{"compound": "LiCaN", "space_group": "Pnma", "method": "r²SCAN", "mh* along the heaviest direction [mₑ]": 10.06, "vertical energy spacing from the valence band edge to the next band below [eV]": 0.26, "minimum CB to CB+1 separation ΔE_min around the CBM [eV]": 0.68, "closest approach in energy of the top valence band to the next lower band around the VBM [eV]": 0.03}
{"compound": "HgMnS2", "space_group": "R3m", "method": "r²SCAN+rVV10", "mh* along the heaviest direction [mₑ]": 3.61, "vertical energy spacing from the valence band edge to the next band below [eV]": 0.18, "minimum CB to CB+1 separation ΔE_min around the CBM [eV]": 1.79, "closest approach in energy of the top valence band to the next lower band around the VBM [eV]": 0.07}
{"compound": "SrCaSn", "space_group": "No. 62", "method": "r²SCAN", "mh* along the heaviest direction [mₑ]": 2.22, "valence-band DOS effective mass [mₑ]": 1.08, "vertical energy spacing from the valence band edge to the next band below [eV]": 0.36, "closest approach in energy of the top valence band to the next lower band around the VBM [eV]": 0.14, "electron–hole directional contrast": 49.6, "heavier-carrier mean m* [mₑ]": 0.57}
{"compound": "Lu2FeN3", "space_group": "No. 71", "method": "r²SCAN", "mh* along the heaviest direction [mₑ]": 1.69, "vertical energy spacing from the valence band edge to the next band below [eV]": 0.15, "minimum CB to CB+1 separation ΔE_min around the CBM [eV]": 0.32, "closest approach in energy of the top valence band to the next lower band around the VBM [eV]": 0.00}
{"compound": "Mn3As2", "space_group": "No. 224", "method": "r²SCAN+rVV10", "mh* along the heaviest direction [mₑ]": 1.30, "vertical energy spacing from the valence band edge to the next band below [eV]": 0.40, "minimum CB to CB+1 separation ΔE_min around the CBM [eV]": 0.41, "closest approach in energy of the top valence band to the next lower band around the VBM [eV]": 0.02}
{"compound": "Tl2Ge2Se5", "space_group": "No. 15", "method": "r²SCAN+rVV10", "mh* along the heaviest direction [mₑ]": 1.98, "vertical energy spacing from the valence band edge to the next band below [eV]": 0.17, "minimum CB to CB+1 separation ΔE_min around the CBM [eV]": 0.05, "closest approach in energy of the top valence band to the next lower band around the VBM [eV]": 0.02, "absolute CBM offset between spin channels [eV]": 0.00, "depth of the highest opposite-spin valence state below the valence band maximum [eV]": 0.00}
{"compound": "RbSb", "space_group": "No. 19", "method": "r²SCAN+rVV10", "mh* along the heaviest direction [mₑ]": 3.64, "vertical energy spacing from the valence band edge to the next band below [eV]": 0.14, "minimum CB to CB+1 separation ΔE_min around the CBM [eV]": 0.34, "smallest direct gap between the top two valence bands near the band edge [eV]": 0.00}
{"compound": "RbLuO2", "space_group": "No. 166", "method": "r²SCAN", "mh* along the heaviest direction [mₑ]": 10.97, "vertical energy spacing from the valence band edge to the next band below [eV]": 0.00, "minimum CB to CB+1 separation ΔE_min around the CBM [eV]": 2.62, "closest approach in energy of the top valence band to the next lower band around the VBM [eV]": 0.00}
{"compound": "LaAgSe2", "space_group": "P-421m", "method": "r²SCAN", "mh* along the heaviest direction [mₑ]": 0.85, "vertical energy spacing from the valence band edge to the next band below [eV]": 0.42, "minimum CB to CB+1 separation ΔE_min around the CBM [eV]": 0.61, "closest approach in energy of the top valence band to the next lower band around the VBM [eV]": 0.36}
{"compound": "Li4CaN2", "space_group": "I41/amd", "method": "r²SCAN", "remark": "or more", "mh* along the heaviest direction [mₑ]": 50}
{"compound": "CaHBr (calcium hydride bromide)", "space_group": "No. 129", "method": "r²SCAN+rVV10", "mh* along the heaviest direction [mₑ]": 2.73, "vertical energy spacing from the valence band edge to the next band below [eV]": 0.19, "minimum CB to CB+1 separation ΔE_min around the CBM [eV]": 0.60, "closest approach in energy of the top valence band to the next lower band around the VBM [eV]": 0.07, "heavier-carrier mean m* [mₑ]": 1.05, "average effective mass m* of the heavier charge carrier relative to that of the lighter one": 1.40}
{"compound": "CsMgP", "space_group": "No. 129", "method": "r²SCAN+rVV10", "mh* along the heaviest direction [mₑ]": 11.03, "vertical energy spacing from the valence band edge to the next band below [eV]": 0.00, "minimum CB to CB+1 separation ΔE_min around the CBM [eV]": 0.62, "closest approach in energy of the top valence band to the next lower band around the VBM [eV]": 0.00, "absolute CBM offset between spin channels [eV]": 0.00, "depth of the highest opposite-spin valence state below the valence band maximum [eV]": 0.00}
{"compound": "YH2Se2Br", "space_group": "P21/m", "method": "r²SCAN", "mh* along the heaviest direction [mₑ]": 17.47, "vertical energy spacing from the valence band edge to the next band below [eV]": 0.59, "minimum CB to CB+1 separation ΔE_min around the CBM [eV]": 0.62, "closest approach in energy of the top valence band to the next lower band around the VBM [eV]": 0.48, "r2SCAN electron effective mass along the lightest in-plane direction [mₑ]": 0.43, "ratio of maximum to minimum in-plane electron effective mass in r2SCAN": 2.8}
{"compound": "hexagonal gallium(II) telluride", "method": "r²SCAN+rVV10", "mh* along the heaviest direction [mₑ]": 0.95, "vertical energy spacing from the valence band edge to the next band below [eV]": 1.01, "minimum CB to CB+1 separation ΔE_min around the CBM [eV]": 0.60, "closest approach in energy of the top valence band to the next lower band around the VBM [eV]": 0.91, "heavier-carrier mean m* [mₑ]": 0.30, "observed": "GaTe (monoclinic, C2/m): hole mass = 1.34 m_e"}
{"compound": "BaCd2As2", "space_group": "No. 164", "method": "r²SCAN+rVV10", "mh* along the heaviest direction [mₑ]": 1.04, "vertical energy spacing from the valence band edge to the next band below [eV]": 0.21, "minimum CB to CB+1 separation ΔE_min around the CBM [eV]": 0.00, "closest approach in energy of the top valence band to the next lower band around the VBM [eV]": 0.12, "heavier-carrier mean m* [mₑ]": 0.25, "electron–hole directional contrast": 31.8}
{"compound": "ordered Na0.5Li0.5AgO", "space_group": "No. 72", "method": "r²SCAN", "mh* along the heaviest direction [mₑ]": 1.719, "smallest direct gap between the top two valence bands near the band edge [eV]": 0.24}
{"compound": "double perovskite Ba2YBiO6", "method": "r²SCAN", "mh* along the heaviest direction [mₑ]": 2.20, "vertical energy spacing from the valence band edge to the next band below [eV]": 0.00, "minimum CB to CB+1 separation ΔE_min around the CBM [eV]": 2.33, "closest approach in energy of the top valence band to the next lower band around the VBM [eV]": 0.00}
{"compound": "YPtI", "space_group": "No. 166", "method": "r²SCAN+rVV10", "mh* along the heaviest direction [mₑ]": 40.11, "vertical energy spacing from the valence band edge to the next band below [eV]": 0.56, "minimum CB to CB+1 separation ΔE_min around the CBM [eV]": 1.25, "closest approach in energy of the top valence band to the next lower band around the VBM [eV]": 0.00, "absolute CBM offset between spin channels [eV]": 0.00, "depth of the highest opposite-spin valence state below the valence band maximum [eV]": 0.00}
{"compound": "cubic argentous oxide", "method": "r²SCAN", "mh* along the heaviest direction [mₑ]": 1.132, "smallest direct gap between the top two valence bands near the band edge [eV]": 0.00}
{"compound": "AsTeI", "space_group": "No. 156", "method": "r²SCAN+rVV10", "mh* along the heaviest direction [mₑ]": 0.95, "vertical energy spacing from the valence band edge to the next band below [eV]": 0.73, "minimum CB to CB+1 separation ΔE_min around the CBM [eV]": 0.31, "closest approach in energy of the top valence band to the next lower band around the VBM [eV]": 0.60, "maximum electron or hole effective mass over all directions [mₑ]": 0.95, "maximum DOS mass md* of the two carrier types [mₑ]": 3.14}
{"compound": "Cr2SeS", "space_group": "C2", "method": "r²SCAN", "mh* along the heaviest direction [mₑ]": 2.31, "vertical energy spacing from the valence band edge to the next band below [eV]": 0.23, "minimum CB to CB+1 separation ΔE_min around the CBM [eV]": 0.41, "closest approach in energy of the top valence band to the next lower band around the VBM [eV]": 0.06}
{"compound": "AlSiSe3", "space_group": "No. 148", "method": "r²SCAN+rVV10", "mh* along the heaviest direction [mₑ]": 1.05, "vertical energy spacing from the valence band edge to the next band below [eV]": 0.87, "minimum CB to CB+1 separation ΔE_min around the CBM [eV]": 0.89, "closest approach in energy of the top valence band to the next lower band around the VBM [eV]": 0.56}
{"compound": "MgS2", "space_group": "No. 58", "method": "r²SCAN+rVV10", "mh* along the heaviest direction [mₑ]": 7.08, "vertical energy spacing from the valence band edge to the next band below [eV]": 0.02, "minimum CB to CB+1 separation ΔE_min around the CBM [eV]": 0.00, "closest approach in energy of the top valence band to the next lower band around the VBM [eV]": 0.00}
{"compound": "LiSbO3", "space_group": "R3c", "method": "r²SCAN", "mh* along the heaviest direction [mₑ]": 3.09, "vertical energy spacing from the valence band edge to the next band below [eV]": 0.18, "minimum CB to CB+1 separation ΔE_min around the CBM [eV]": 4.68, "closest approach in energy of the top valence band to the next lower band around the VBM [eV]": 0.00}
{"compound": "MgMnSeS", "space_group": "P4/nmm", "method": "r²SCAN", "mh* along the heaviest direction [mₑ]": 31.34, "vertical energy spacing from the valence band edge to the next band below [eV]": 0.45, "minimum CB to CB+1 separation ΔE_min around the CBM [eV]": 0.17, "closest approach in energy of the top valence band to the next lower band around the VBM [eV]": 0.21}
{"compound": "Rb2Sn2O3", "space_group": "No. 15", "method": "r²SCAN+rVV10", "mh* along the heaviest direction [mₑ]": 0.33, "vertical energy spacing from the valence band edge to the next band below [eV]": 0.97, "minimum CB to CB+1 separation ΔE_min around the CBM [eV]": 0.37, "closest approach in energy of the top valence band to the next lower band around the VBM [eV]": 0.85, "heavier-carrier mean m* [mₑ]": 0.36}
{"compound": "CsYCdSe3", "space_group": "Cmcm", "method": "r²SCAN+rVV10", "mh* along the heaviest direction [mₑ]": 3.53, "vertical energy spacing from the valence band edge to the next band below [eV]": 0.08, "minimum CB to CB+1 separation ΔE_min around the CBM [eV]": 0.11, "closest approach in energy of the top valence band to the next lower band around the VBM [eV]": 0.01}
{"compound": "AgAuCl4 (silver tetrachloroaurate)", "space_group": "No. 15", "method": "r²SCAN", "mh* along the heaviest direction [mₑ]": 3.81, "vertical energy spacing from the valence band edge to the next band below [eV]": 0.22, "minimum CB to CB+1 separation ΔE_min around the CBM [eV]": 0.25, "closest approach in energy of the top valence band to the next lower band around the VBM [eV]": 0.12, "limited electron density-of-states effective mass (r2SCAN) [mₑ]": 1.19}
{"compound": "MgHfN2", "space_group": "I41/amd", "method": "r²SCAN+rVV10", "mh* along the heaviest direction [mₑ]": 0.71, "vertical energy spacing from the valence band edge to the next band below [eV]": 0.00, "minimum CB to CB+1 separation ΔE_min around the CBM [eV]": 2.07, "closest approach in energy of the top valence band to the next lower band around the VBM [eV]": 0.00, "limited conduction-band density-of-states mass [mₑ]": 0.37}
{"compound": "GaSbO4 (gallium antimonate)", "space_group": "No. 109", "method": "r²SCAN", "mh* along the heaviest direction [mₑ]": 2.07, "vertical energy spacing from the valence band edge to the next band below [eV]": 0.63, "minimum CB to CB+1 separation ΔE_min around the CBM [eV]": 3.22, "closest approach in energy of the top valence band to the next lower band around the VBM [eV]": 0.53, "absolute CBM offset between spin channels [eV]": 0.00, "depth of the highest opposite-spin valence state below the valence band maximum [eV]": 0.00}
{"compound": "MgCd2TeO6", "space_group": "No. 14", "method": "r²SCAN", "mh* along the heaviest direction [mₑ]": 5.21, "vertical energy spacing from the valence band edge to the next band below [eV]": 0.16, "minimum CB to CB+1 separation ΔE_min around the CBM [eV]": 2.40, "closest approach in energy of the top valence band to the next lower band around the VBM [eV]": 0.02, "absolute CBM offset between spin channels [eV]": 0.00, "depth of the highest opposite-spin valence state below the valence band maximum [eV]": 0.00}
{"compound": "SnS2 (tin(IV) sulfide)", "space_group": "No. 12", "method": "a calculation of effective masses (r²SCAN on HSE06+D3's structure, without spin-orbit coupling)", "remark": "or more", "mh* along the heaviest direction [mₑ]": 50}